Computed values

When Y4SnBi3 (Pm-3m, no. 221) is calculated with r²SCAN+rVV10, the volume-normalised absorption cross-section of a small spherical particle in water over 400–700 nm is 13 μm²/μm³ and the volume-normalised absorption cross-section of a small spherical particle in water over 700–1350 nm is 9.1 μm²/μm³. When SrPdSn2 (Cmcm, no. 63) is calculated with DFT-r2SCAN, the volume-normalised absorption cross-section of a small spherical particle in water over 400–700 nm is 16 μm²/μm³ and the volume-normalised absorption cross-section of a small spherical particle in water over 700–1350 nm is 9.1 μm²/μm³. We ran DFT-r2SCAN on MgAu4Al3 (I4/mmm, no. 139) and found that its volume-normalised absorption cross-section of a small spherical particle in water over 400–700 nm is 7.7 μm²/μm³ and its volume-normalised absorption cross-section of a small spherical particle in water over 700–1350 nm is 2.0 μm²/μm³. When Ca3Hg2 (P4/mbm, no. 127) is calculated with DFT-r2SCAN, the volume-normalised absorption cross-section of a small spherical particle in water over 400–700 nm is 52 μm²/μm³ and the volume-normalised absorption cross-section of a small spherical particle in water over 700–1350 nm is 4.7 μm²/μm³. We ran r²SCAN+rVV10 on RaLaBr4 (C2/c) and found that its volume-normalised absorption cross-section of a small spherical particle in water over 400–700 nm is 9.0 μm²/μm³ and its volume-normalised absorption cross-section of a small spherical particle in water over 700–1350 nm is 5.7 μm²/μm³. When Zr4P3S (R-3m, no. 166) is calculated with DFT-r2SCAN, the volume-normalised absorption cross-section of a small spherical particle in water over 400–700 nm is 24 μm²/μm³ and the volume-normalised absorption cross-section of a small spherical particle in water over 700–1350 nm is 4.9 μm²/μm³. We ran DFT-r2SCAN on Rh18Zn11B8 (P4/mbm, no. 127) and found that its volume-normalised absorption cross-section of a small spherical particle in water over 400–700 nm is 18 μm²/μm³ and its volume-normalised absorption cross-section of a small spherical particle in water over 700–1350 nm is 6.2 μm²/μm³. We ran DFT-r2SCAN on SrIrSi (P213, no. 198) and found that its volume-normalised absorption cross-section of a small spherical particle in water over 400–700 nm is 17 μm²/μm³ and its volume-normalised absorption cross-section of a small spherical particle in water over 700–1350 nm is 8.8 μm²/μm³. When Mg3Rh2AgIn3 (P-62m) is calculated with DFT-r2SCAN, the volume-normalised absorption cross-section of a small spherical particle in water over 400–700 nm is 16 μm²/μm³ and the volume-normalised absorption cross-section of a small spherical particle in water over 700–1350 nm is 5.7 μm²/μm³. We ran DFT-r2SCAN on Ti8C5 (R-3m) and found that its volume-normalised absorption cross-section of a small spherical particle in water over 400–700 nm is 14 μm²/μm³ and its volume-normalised absorption cross-section of a small spherical particle in water over 700–1350 nm is 6.2 μm²/μm³. We ran DFT-r2SCAN on ScMnZn4 (F-43m, no. 216) and found that its volume-normalised absorption cross-section of a small spherical particle in water over 400–700 nm is 18 μm²/μm³ and its volume-normalised absorption cross-section of a small spherical particle in water over 700–1350 nm is 4.2 μm²/μm³. When CaY2Zn2 (Cmcm, no. 63) is calculated with DFT-r2SCAN, the volume-normalised absorption cross-section of a small spherical particle in water over 400–700 nm is 20 μm²/μm³ and the volume-normalised absorption cross-section of a small spherical particle in water over 700–1350 nm is 7.4 μm²/μm³. When Ta2CuSi (Amm2, no. 38) is calculated with DFT-r2SCAN, the volume-normalised absorption cross-section of a small spherical particle in water over 400–700 nm is 13 μm²/μm³ and the volume-normalised absorption cross-section of a small spherical particle in water over 700–1350 nm is 4.6 μm²/μm³. When Mg4Pt2GaSi (P-6m2, no. 187) is calculated with DFT-r2SCAN, the volume-normalised absorption cross-section of a small spherical particle in water over 400–700 nm is 17 μm²/μm³ and the volume-normalised absorption cross-section of a small spherical particle in water over 700–1350 nm is 5.4 μm²/μm³. When NiAuSi2 (P-3m1, no. 164) is calculated with DFT-r2SCAN, the volume-normalised absorption cross-section of a small spherical particle in water over 400–700 nm is 18 μm²/μm³ and the volume-normalised absorption cross-section of a small spherical particle in water over 700–1350 nm is 3.6 μm²/μm³. When MgRuGa2 (P21/c, no. 14) is calculated with DFT-r2SCAN, the volume-normalised absorption cross-section of a small spherical particle in water over 400–700 nm is 13 μm²/μm³ and the volume-normalised absorption cross-section of a small spherical particle in water over 700–1350 nm is 5.7 μm²/μm³. We ran DFT-r2SCAN on RhZnIn (P-62m, no. 189) and found that its volume-normalised absorption cross-section of a small spherical particle in water over 400–700 nm is 20 μm²/μm³ and its volume-normalised absorption cross-section of a small spherical particle in water over 700–1350 nm is 5.5 μm²/μm³. We ran DFT-r2SCAN on La2Ni3P (Fmmm, no. 69) and found that its volume-normalised absorption cross-section of a small spherical particle in water over 400–700 nm is 18 μm²/μm³ and its volume-normalised absorption cross-section of a small spherical particle in water over 700–1350 nm is 4.4 μm²/μm³. When AuZn6Ga12 (R-3, no. 148) is calculated with DFT-r2SCAN, the volume-normalised absorption cross-section of a small spherical particle in water over 400–700 nm is 6.4 μm²/μm³ and the volume-normalised absorption cross-section of a small spherical particle in water over 700–1350 nm is 1.7 μm²/μm³. We ran DFT-r2SCAN on Y3Zn4Si2 (C2/m, no. 12) and found that its volume-normalised absorption cross-section of a small spherical particle in water over 400–700 nm is 16 μm²/μm³ and its volume-normalised absorption cross-section of a small spherical particle in water over 700–1350 nm is 5.7 μm²/μm³. We ran DFT-r2SCAN on SrLaZn4 (P6/mmm, no. 191) and found that its volume-normalised absorption cross-section of a small spherical particle in water over 400–700 nm is 26 μm²/μm³ and its volume-normalised absorption cross-section of a small spherical particle in water over 700–1350 nm is 6.8 μm²/μm³. We ran DFT-r2SCAN on ordered Ba0.5Sr0.5In3 (Pmm2, no. 25) and found that its volume-normalised absorption cross-section of a small spherical particle in water over 400–700 nm is 12 μm²/μm³ and its volume-normalised absorption cross-section of a small spherical particle in water over 700–1350 nm is 3.6 μm²/μm³. When Ca8AlSn2 (Immm, no. 71) is calculated with DFT-r2SCAN, the volume-normalised absorption cross-section of a small spherical particle in water over 400–700 nm is 19 μm²/μm³ and the volume-normalised absorption cross-section of a small spherical particle in water over 700–1350 nm is 5.5 μm²/μm³. We ran r²SCAN+rVV10 on SrMnGaP (P4/nmm, no. 129) and found that its volume-normalised absorption cross-section of a small spherical particle in water over 400–700 nm is 26 μm²/μm³ and its volume-normalised absorption cross-section of a small spherical particle in water over 700–1350 nm is 6.3 μm²/μm³.